compound & system & functional & remark & result \\
\hline
Si0.5Ge0.5(100)-(2×1), with one H on each dimer atom & band of the bend of SiH bonded to Ge and two Si (mixed with the bend of SiH bonded to two Ge and Si; 2 modes per cell), 1.2 nm² cell & r2SCAN+rVV10 & not checked against measurements; this method's intensities are noisy on Si and Ge, and weak ones by twofold or more; one random arrangement of the alloy & surface-normal component of the infrared intensity per cell 0.0 km/mol \\
otherwise H-saturated Si(110) surface & band of the rock of SbH2 bonded to Si (one mode per cell) at the reacting site after the step SbH3(g) → SbH2* + H* (at two bonded surface atoms (bare Si and bare Si)), supercell cross-section 1.3 nm² & PBEsol & not checked against measurements; the product may have lower forms; rough, from few k-points & in-plane infrared intensity Ix + Iy per cell 16 km/mol \\
α-cristobalite SiO2(101) with 4.9 single silanols per nm² & band of the Hf-H stretch of HfH bonded to five C, N and O (one mode per cell) at the reacting site after the step O-Hf(C5H5)(NMe2)2* → O-HfH(C5H5)(NMe2)* + MeN=CH2 (earlier: HfCp(NMe2)3 binds at O-H and loses NMe2 as HNMe2), 1.6 nm² cell & PBEsol & not checked against measurements; the product may have lower forms; rough, from few k-points & in-plane infrared intensity Ix + Iy per cell 650 km/mol \\
fluorinated rutile GeO2(110), with 5.6 terminal F and 5.6 bridging F per nm² & band of the Ge-F stretch of F bonded to Ge (6 modes per cell), supercell cross-section 1.1 nm² & r2SCAN+rVV10 & not checked against measurements & surface-normal component of the infrared intensity per cell 200 km/mol \\
OH/H-terminated Ge(100)-(2×1) (one of each per dimer, all OH on the same side of the dimer row) & band of the rock of CH3 bonded to N (the 2nd highest in wavenumber of 3 such; 3 modes per cell) at the reacting site after the step O-H* + Hf(NMe2)4 → O-Hf(NMe2)3* + HNMe2, supercell cross-section 1.3 nm² & r2SCAN+rVV10 & not checked against measurements; this method's intensities are noisy on Si and Ge, and weak ones by twofold or more; the product may have lower forms & surface-normal component of the infrared intensity per cell 1.7 km/mol \\
(-111) facet of monoclinic HfO2 hydroxylated to 2.3 terminal and 2.3 bridging OH sites per nm² & band of the Hf-Cl stretch of Cl bonded to Hf (one mode per cell) at the reacting site after the step O-H* + O-HfCl3* → (O)2HfCl2* + HCl (earlier: HfCl4 binds at O-H and loses Cl as HCl), supercell cross-section 1.3 nm² & r2SCAN+rVV10 & not checked against measurements; the product may have lower forms & surface-normal component of the infrared intensity per cell 12 km/mol \\
β-phase Si3N4 (0001) surface with areal densities of 6.0 NH2/nm² and 6.0 NH/nm² & band of the twist of NH2 bonded to two Si (mixed with the Mo-N stretch of N bonded to Mo and Si; Si-N stretch of N bonded to Mo and Si; the lower in wavenumber of 2 such; one mode per cell) at the reacting site after the step N-MoF5* + N2H4 → N-MoF4(NHNH2)* + HF (earlier: MoF6 binds at N-H and loses F as HF; one surface proton had also moved), supercell cross-section 1.5 nm² & PBEsol & not checked against measurements; the product may have lower forms; rough, from few k-points & in-plane infrared intensity Ix + Iy per cell 99 km/mol \\
OH/H-terminated AlN(10-10) (one OH on each surface Al, one H on each surface N) & band of the N-H stretch of weakly hydrogen-bonded NH bonded to three Al (6 modes per cell), supercell cross-section 0.9 nm² & rev-vdW-DF2 & not checked against measurements & surface-normal component of the infrared intensity per cell 100 km/mol \\
hydroxylated β-Ga2O3(010) slab carrying 5.8 bridging and 5.8 terminal OH groups per square nanometer & band of the bend of OH bonded to Ga (mixed with the bend of OH bonded to two Ga; the 3rd highest in wavenumber of 4 such; one mode per cell), supercell cross-section 1.4 nm² & PBEsol & not checked against measurements; rough, from few k-points & in-plane infrared intensity Ix + Iy per cell 340 km/mol \\
hydroxylated α-Al2O3(0001), with 15.3 bridging OH per nm² & band of the bend of CH bonded to two C (mixed with the bend of CH bonded to two C and Hf; the 7th highest in wavenumber of 7 such; 2 modes per cell) at the reacting site after the step O-H* + Hf(MeCp)2Me(OMe) → O-Hf(MeCp)2(OMe)* + CH4, 1.4 nm² cell & PBEsol & not checked against measurements; the product may have lower forms & surface-normal component of the infrared intensity per cell 21 km/mol \\